Simulation summary

Task: estimate the HSE06 on r2SCAN geometries result for P_Si at the Si core of the vacancy-type Frank partial dislocation in CSi (space group P6₃mc, hexagonal) (4H polytype, b = 1/4[0001], line direction ⟨11-20⟩, fault plane (0001), lowest-energy core found, one defect every 12.3 Å along the line) (remark: the same calculation in r2SCAN missed its lab check in Si).
Answer: binding energy to the dislocation (positive if they attract, Fermi level 0.59 eV above the valence band) 0.74 eV and binding energy to the dislocation (positive if they attract, Fermi level 2.27 eV above the valence band) 1.50 eV

Q: What does DFT (r2SCAN) give for Al_In at the In core of the 90° Shockley partial dislocation in InP (space group F4̄3m, cubic) (Burgers vector 1/6⟨112⟩, line along ⟨110⟩, glide plane (111), core structure: glide set, with the double-period reconstruction, one defect per 16.7 Å of line) (remark: this method missed its lab check in Si)?
A: The binding energy to the dislocation (positive if they attract, Fermi level 0.54 eV above the valence band) is 0.18 eV and the binding energy to the dislocation (positive if they attract, Fermi level 1.03 eV above the valence band) is 0.16 eV.

Q: What does HSE06 on r2SCAN geometries give for He on an interstitial site at the Frank sessile partial dislocation of interstitial type in Si (space group Fd3̄m, cubic) (Burgers vector 1/3⟨111⟩, line along ⟨110⟩, fault plane (111), core structure: 5/7 ring, with every atom fourfold, one defect per 15.4 Å of line) (remark: the same calculation in r2SCAN missed its lab check)?
A: The binding energy to the dislocation (positive if they attract, Fermi level 0.19 eV above the valence band) is 0.37 eV and the binding energy to the dislocation (positive if they attract, Fermi level 0.8 eV above the valence band) is 0.37 eV.

Task: estimate the HSE06 on r2SCAN geometries result for hydrogen on the nitrogen sublattice at a threading mixed dislocation with b = 1/3⟨11-23⟩ in AlN (space group P6₃mc, hexagonal) (b = 1/3⟨11-23⟩, line direction [0001], slip plane (11̄00), lowest-energy core found, one defect every 10.0 Å along the line) (remark: the same calculation in r2SCAN missed its lab check in Si; the core shifts or is rebuilt, so it depends on the defects' spacing; may not be converged with the cell's size).
Answer: binding energy to the dislocation (positive if they attract, Fermi level 1.35 eV above the valence band) 3.55 eV and binding energy to the dislocation (positive if they attract, Fermi level 4.15 eV above the valence band) 4.84 eV

Task: estimate the r2SCAN on PBEsol geometries result for Nb_Mo at a ⟨100⟩-type edge dislocation in Mo (space group Im3̄m, cubic) (Burgers vector b = ⟨100⟩, ξ = ⟨011⟩, glide on (011), linear defect density of 1 per 8.9 Å) (remark: this method missed its lab check in other metals).
Answer: binding energy to the dislocation (positive if they attract) 0.28 eV

Task: estimate the HSE06 on r2SCAN geometries result for Mn_B at the B core of the 30° Shockley partial dislocation in BP (space group F4̄3m, cubic) (Burgers vector 1/6⟨112⟩, line along ⟨110⟩, glide plane (111), core structure: glide set, with its core atoms paired along the line, one defect per 12.8 Å of line) (remark: the same calculation in r2SCAN missed its lab check in Si).
Answer: binding energy to the dislocation (positive if they attract, Fermi level at mid-gap, charge 0 at the core and -1 in the bulk) 1.80 eV, binding energy to the dislocation (positive if they attract, charge +1) 2.53 eV and binding energy to the dislocation (positive if they attract, charge 0) 1.86 eV

Q: What does HSE06 on r2SCAN geometries give for Pd on Ge's site at the 30° Shockley partial in Ge (space group Fd-3m) (Burgers vector 1/6⟨112⟩, line along ⟨110⟩, glide plane (111), core structure: glide set, with its core atoms paired along the line, one defect per 16.1 Å of line) (remark: the same calculation in r2SCAN missed its lab check in Si; an electronic state is unsure)?
A: The binding energy to the dislocation (positive if they attract, Fermi level 0.11 eV above the valence band) is 1.15 eV and the binding energy to the dislocation (positive if they attract, Fermi level 0.61 eV above the valence band) is 1.44 eV.

Task: estimate the HSE06 on r2SCAN geometries result for Au_Ga at the As core of the vacancy-type Frank partial in AsGa (space group F4̄3m, cubic) (b = 1/3⟨111⟩, line direction ⟨110⟩, stacking fault on (111), lowest-energy core structure found, one defect per 16.0 Å of dislocation line) (remark: the same calculation in r2SCAN missed its lab check in Si; the clean core has a lower form, which was corrected for; the core shifts or is rebuilt, so it depends on the defects' spacing).
Answer: binding energy to the dislocation (positive if they attract, Fermi level 0.26 eV above the valence band) 2.33 eV and binding energy to the dislocation (positive if they attract, Fermi level 1.22 eV above the valence band) 1.10 eV

Task: estimate the DFT-PBEsol result for substitutional Cr on the Nb site at the 1/2⟨111⟩ edge dislocation in Nb (space group Im3̄m, cubic) (b = 1/2⟨111⟩, ξ ∥ ⟨112⟩, (110) glide plane, defect repeated periodically every 8.0 Å along the line) (remark: the same calculation in r2SCAN missed its lab check in other metals).
Answer: binding energy to the dislocation (positive if they attract) 0.59 eV

Q: What does dielectric-dependent r2SCAN hybrid on r2SCAN geometries give for iron on the aluminum sublattice at the As-core 30° Shockley partial dislocation in AlAs (space group F4̄3m, cubic) (Burgers vector 1/6⟨112⟩, line along ⟨110⟩, glide plane (111), core structure: glide set, with its core atoms paired along the line, one defect per 16.1 Å of line) (remark: the same calculation in r2SCAN missed its lab check in Si; includes the potential of a charged line, which depends on the cell)?
A: The binding energy to the dislocation (positive if they attract, charge -1) is 0.62 eV.

Task: estimate the DFT (r2SCAN) result for silicon replacing gallium at the phosphorus core of the Lomer edge dislocation in GaP (space group F4̄3m, cubic) (Burgers vector 1/2⟨110⟩, line along ⟨110⟩, glide plane (001), core structure: 5/7 ring, one defect per 15.4 Å of line) (remark: this method missed its lab check in Si; includes the potential of a charged line, which depends on the cell; the crystal between the cell's cores is strongly sheared).
Answer: binding energy to the dislocation (positive if they attract, charge +1) 0.27 eV

Q: What does DFT-PBEsol give for substitutional Ga on the Ta site at the 1/2⟨111⟩ screw dislocation in Ta (space group Im3̄m, cubic) (dislocation with b = 1/2⟨111⟩ lying along ⟨111⟩, defect–image distance 8.5 Å along the line) (remark: the same calculation in r2SCAN missed its lab check)?
A: The binding energy to the dislocation (positive if they attract) is 0.32 eV.

Task: estimate the DFT (r2SCAN) result for C on an interstitial site at the Frank sessile partial dislocation of interstitial type in C (space group Fd3̄m, cubic) (Burgers vector 1/3⟨111⟩, line along ⟨110⟩, fault plane (111), core structure: 5/7 ring, with every atom fourfold, one defect per 10.1 Å of line) (remark: this method missed its lab check in Si).
Answer: binding energy to the dislocation (positive if they attract, Fermi level 0.14 eV above the valence band) 8.17 eV and binding energy to the dislocation (positive if they attract, Fermi level 3.3 eV above the valence band) 8.30 eV